Computed values

Calculations on Ag1 Si3 Sr1 (Fmm2) with hybrid DFT (HSE06) yield a DOS within ~0.4 eV of E_F of 0.202 states/eV per atom.